1. magnesium (#63): DFT-LDA density of states within about 0.4 eV of the Fermi energy 0.406 states/eV per atom
2. Cd3Zn2O5 (#166), Vac_O⁰ center (site 2 of 3), cell size N_atoms = 30: GGA-PBEsol density of states within about 0.4 eV of the Fermi energy 0.053 states/eV per atom
3. PtCuSn2 (#187), Vac_Sn⁰ center (next to 6 Pt), cell size N_atoms = 32: GGA-PBE density of states within about 0.4 eV of the Fermi energy 0.404 states/eV per atom
4. TaW2C3 (#187), Vac_C⁰ center (next to 6 W), cell size N_atoms = 24: GGA-PBEsol density of states within about 0.4 eV of the Fermi energy 0.349 states/eV per atom